DFT results

At the r2SCAN+D3(BJ)-ATM level, CsCl-type ZnSc(110) surface (9.3 Å film) shows a surface energy γ of 1.65 J/m2.
According to DFT (LDA), a 2D sheet of 1T-niobium(IV) telluride (P-3m1, trigonal) (4 layers) has a work function of 4.87 eV.
According to DFT (r2SCAN), the (100) surface of AgAl3 (Pmmn) (5.8 Å film) (remark: doubtful) has a work function of 4.16 eV.
According to hybrid DFT (HSE06), PbLiRbCl6(11-20) surface (P312, trigonal) (9.9 Å film) has an EA of 6.00 eV.
At the DFT-PBEsol level, Co6AgCu (C2/m) shows a mean density of states in a window of roughly ±0.4 eV centred on EF of 1.182 states/eV per atom, a spin polarization P close to the Fermi level of -72.60 % and a maximum site-projected spin moment of 1.722 μB.
According to DFT-PBEsol, N substituting for O (next to 2 La, 1 Lu and 1 Y) in La3Y2LuO9 (P3m1) (11.1% N) has a computed highest occupied to lowest unoccupied eigenvalue gap of 0.282 eV.
According to M06-SX, GaAlGe2S6 (P312, trigonal) has a median optical transition energy of 6.860 eV.
According to r2SCAN+D3(BJ), an indium-for-tin substitution in SnPt2Ca2 (C2/m, monoclinic) (1 in 6) has a mean density of states in a window of roughly ±0.4 eV centred on EF of 0.436 states/eV per atom.
At the DFT-PBEsol level, CrTaB4(11-20) surface (P6/mmm, hexagonal) (6.1 Å film) shows a surface energy γ of 2.96 J/m2.
At the DFT (LDA) level, NbCr4Ga (F-43m) shows a mean density of states in a window of roughly ±0.4 eV centred on EF of 0.664 states/eV per atom.
At the SevenNet-l3i5 (machine-learned potential) level, a neutral Ba vacancy (14-fold site) in Ba5Bi2O2 (P4/mmm) (36-atom cell, from the pure elements) shows a formation energy of 2.61 eV.
According to r2SCAN+rVV10, dithallium carbonate(001) surface (C2/m, monoclinic) (12.8 Å film) has a valence band maximum below the vacuum level of 5.76 eV.
At the hybrid DFT (HSE06) level, PtTi6Ge2(10-10) surface (P-62m, hexagonal) (18.6 Å film) shows a computed Eg of 0.00 eV.
At the DFT-PBEsol level, a (100)-oriented film of AuNb2 (about 8 Å thick) (remark: doubtful: the average over energy may be far from the value at the Fermi level itself, and can even change the other way) shows a mean density of states in a window of roughly ±0.2 eV centred on EF of 0.802 states/eV per atom.
At the DFT (r2SCAN) level, PtSrRa2O6(110) surface (Fm-3m, cubic) (6.1 Å film) shows a surface energy γ of 0.97 J/m2.
According to DFT-PBEsol, CuYCaTe3 (P21/m, monoclinic) (remark: doubtful: the gap is so narrow that the bands may be inverted) has a reciprocal of the direction-averaged inverse hole effective mass of 0.422 m_e.
According to DFT (r2SCAN), VHfCr2N4(11-20) surface (R3m, rhombohedral) (4.5 Å film) (remark: doubtful) has an average nearest-neighbor distance ⟨dNN⟩ of 1.968 angstrom, a distance between the top and bottom atomic planes of the slab of 3.133 angstrom and a minimum distance between any two atoms of 1.775 angstrom.
According to r2SCAN+SOC, Zn2CdTe3 (Cmc21, orthorhombic) has a reciprocal of the direction-averaged inverse hole effective mass of 0.221 m_e.
At the PET-MAD-S 1.6 (machine-learned potential) level, SrPo (Fm-3m) shows a longitudinal wave velocity of the polycrystalline aggregate of 3.113 km s⁻¹, a transverse elastic wave velocity in the polycrystal of 1.800 km s⁻¹ and an elastic Debye temperature θD of 174.5 K.
According to HSEsol, Sn4GeTe5(110) surface (I4, tetragonal) (13.9 Å film) (remark: doubtful: the k-mesh, or the interpolation on it, may be too coarse) has a computed Eg^dir of 1.223 eV.
At the hybrid DFT (HSE06) level, a tantalum-for-platinum substitution in L1₂-ordered AgPt3 (1 in 24) shows a substitutional energy of -2.81 eV.
At the DFT (r2SCAN) level, the (10-10) surface of CoAuCu4Sn6 (P-3m1) (10.6 Å film) (remark: doubtful) shows a mean density of states in a window of roughly ±0.2 eV centred on EF of 0.510 states/eV per atom.
According to PET-MAD-S 1.6 (machine-learned potential), a neutral Bi vacancy (12-fold site) in YAuBi2 (C2/m) (32-atom cell, from the pure elements) has a formation energy of 0.32 eV.
At the DFT (LDA) level, Al2Ti2GeO9 (C2/m) (remark: doubtful: it includes the strain energy of another functional's geometry) shows an E_form of -2.87 eV atom⁻¹.
At the DFT-PBEsol level, a carbon-for-nitrogen substitution (next to 6 Sc) in InSc3N4 (Pm-3m, cubic) (3.12% C) (remark: doubtful) shows a total spin moment ms of the cell of 0.284 μB and a maximum site-projected spin moment of 0.009 μB.
At the DFT (r2SCAN) level, Ga4Al2AsP5 (P1, triclinic) shows an average distance between Al and its 4 nearest neighbours of 2.379 angstrom.
At the DFT-PBEsol level, Cd5S2SeTe2(010) surface (Cm, monoclinic) (8.7 Å film) shows a valence band maximum below the vacuum level of 5.59 eV.
According to GAM, Al substituting for Ge in LaIr2SnGe (P4/nmm) (1 in 8) has a mean density of states in a window of roughly ±0.4 eV centred on EF of 0.684 states/eV per atom.
At the DFT-PBEsol level, the (100) surface of TiVAl2 (I4/mmm) (7.7 Å film) shows a mean density of states in a window of roughly ±0.2 eV centred on EF of 0.748 states/eV per atom.
According to r2SCAN+D3(BJ), a chlorine-for-bromine substitution in H6AlO4Br (C2/c, monoclinic) (1 in 4) has a substitutional energy of -0.28 eV.
According to DFT (r2SCAN), AlHf2N(11-20) surface (R-3m, rhombohedral) (9.5 Å film) has a surface energy γ of 2.01 J/m2.
At the GAM level, CoBaO2(10-10) surface (P3121, trigonal) (6.6 Å film) (remark: doubtful: it includes the strain energy of another functional's geometry) shows a surface energy γ of 0.57 J/m2.